First-principles data

compound & space group & case & functional & remark & result & measured \\
\hline
IrCr$_2$ & Cmcm & - & MACE-MPA-0 (machine-learned potential) & - & bulk modulus B$_0$ 156 GPa & - \\
Ir$_4$Sb$_4$TeS$_3$ & R3 & - & revPBE0 & - & threshold energy for strong absorption (10 per micrometer) 2.900 eV; reflectance R at λ = 589 nm 34.75 %; n(589 nm) 3.872; extinction coefficient at 589 nm 0.000; n(193 nm) 2.466; extinction coefficient at 193 nm 2.836 & - \\
Nb3Mo3SiGe & R3 & - & r2SCAN meta-GGA & - & E$_f$ -0.4 eV/atom & - \\
InWO$_4$ & Cmmm & - & GGA-PBEsol & - & V/N 12 Å³/atom & - \\
KAg3ZrSe2S2 & Cmm2 & - & AM05 & - & m$_e$* 0.31 m_0 & - \\
TiIrSi & Pnma & - & r²SCAN+SOC & - & E$_f$ -1.1 eV/atom & - \\
SnY$_2$ZnN$_4$ & I-42m & - & SevenNet-0 (machine-learned potential) & - & V/N 16 Å³/atom & - \\
Hf3TiBi2As2 & P3m1 & - & GGA-PBEsol & - & electronic DOS in a window of about ±0.4 eV centered on the Fermi energy 0.353 states/eV per atom & - \\
Ni$_2$Pd$_2$CoMn & P2/m & +0.75% uniaxial strain along [010] & GGA-PBEsol & - & V/N 12 Å³/atom & - \\
silver gallium sulfide & P3m1 & +3% uniaxial strain along [11-20] & GLLB-SC & - & computed minimum direct energy gap 1.794 eV & unstrained AgGaS2 (I-42d): band gap = 2.62 eV (298 K) \\
Mg$_4$STe$_3$ & P3m1 & - & PET-OMat-S (machine-learned potential) & - & bulk modulus B$_0$ 37 GPa & - \\
NiNb$_5$ & Cmmm & - & r2SCAN meta-GGA & - & distance from niobium to the furthest atom in its first coordination sphere 3.299 Å & - \\
C$_{10}$H$_4$N$_2$S$_2$ & P-1 & at 4 GPa & TASK & - & reciprocal of the direction-averaged inverse hole effective mass 1.254 m_0 & - \\
Ni$_3$Pd$_3$Co$_4$ & P3m1 & - & GGA-PBEsol & - & E$_f$ 0.1 eV/atom & - \\
CSi5 & C222 & +4.5% biaxial strain in the (010) plane & PET-OMat-S (machine-learned potential) & - & V/N 17 Å³/atom & - \\
krypton & Im-3m & - & HSE06+D3 & - & unit-cell parameter a 4.864 Å; mass per unit volume 2.418 g/cm^3; average nearest-neighbor distance 4.213 Å & Kr (solid, Fm-3m): density = 3.07 g/cm³ (solidified gas) \\
wolframite-type nickel molybdate & P2/c & -3% biaxial strain in the (001) plane & HSE06 hybrid DFT & - & V/N 10 Å³/atom & - \\
NiPt$_3$ & P6$_3$/mmc & at 8 GPa & SCAN & - & electronic DOS in a window of about ±0.2 eV centered on the Fermi energy 1.075 states/eV per atom; degree of spin polarisation around E$_F$ -29.68 %; highest spin moment of any atom 0.992 μB & - \\
Rh & Fm-3m & - & GGA-PBEsol & - & mass per unit volume 12.66 g/cm^3; average nearest-neighbor distance 2.673 Å; unit-cell parameter a 3.780 Å; average distance from the Rh site to its 12 nearest neighbors 2.673 Å & density = 12.4 g/cm³ (fcc, 293 K), a = 3.796 Å (fcc, 293 K) \\
FeRbO$_6$I & P312 & - & HSE06 hybrid DFT & doubtful: two programs disagree under PBEsol & E$_f$ -0.9 eV/atom & - \\
CoHfSi & Pnma & +2.4% biaxial strain in the (001) plane & revTPSS & - & electronic DOS in a window of about ±0.4 eV centered on the Fermi energy 0.685 states/eV per atom & - \\
L1₂-ordered AgPt$_3$ & - & +1% uniaxial strain along [110], other dimensions held & DFT-LDA & doubtful & electronic DOS in a window of about ±0.2 eV centered on the Fermi energy 0.962 states/eV per atom & - \\
NiCo$_6$Fe$_2$La$_3$ & R-3m & - & r2SCAN meta-GGA & - & electronic DOS in a window of about ±0.4 eV centered on the Fermi energy 0.899 states/eV per atom; degree of spin polarisation around E$_F$ -54.28 %; highest spin moment of any atom 2.737 μB & - \\
SnSeTe & - & sheet & HSE06 hybrid DFT & doubtful: the gap is so narrow that the bands may be crossed or inverted & computed minimum direct energy gap 0.826 eV & - \\
Bi$_2$In & P6/mmm & - & GGA-PBEsol & - & V/N 30 Å³/atom & - \\
carbon dioxide-I & - & at 6 GPa & rVV10 & doubtful & reciprocal of the direction-averaged inverse hole effective mass 2.982 m_0 & - \\
Ga$_8$NAs$_4$Sb$_3$ & R3m & on the lattice of In8NAs4Sb3 & GGA-PBEsol & - & electronic DOS in a window of about ±0.4 eV centered on the Fermi energy 0.180 states/eV per atom & - \\
Y2CoIr2Au & C2/m & - & MACE-MPA-0 (machine-learned potential) & - & VRH shear modulus G 49.64 GPa; VRH Young's modulus 133.4 GPa; VRH Poisson's ratio 0.344; polycrystalline P-wave velocity 4.090 km s⁻¹; polycrystalline transverse sound velocity 1.994 km s⁻¹; θ$_D$^el 253.8 K & - \\
SrMg2PbTe4 & P2/m & - & WC & - & E$_f$ -1.0 eV/atom & - \\
Hg$_4$La$_2$Ba & Immm & on the lattice of BaSr2Hg4 & r2SCAN meta-GGA & - & electronic DOS in a window of about ±0.2 eV centered on the Fermi energy 1.145 states/eV per atom & - \\
FeSb$_2$O$_6$ & P-31m & P-31m order with 33% unlike pairs & r2SCAN meta-GGA & - & V/N 12 Å³/atom & - \\
BiSe2 & C2/m & +1.5% biaxial strain in the (001) plane, other dimensions held & GFN1-xTB (tight binding) & - & ΔE vs. the undeformed cell 6.107 meV/atom; average in-plane stress (σ$_{xx}$ + σ$_{yy}$)/2 (tensile > 0) 2.629 GPa & - \\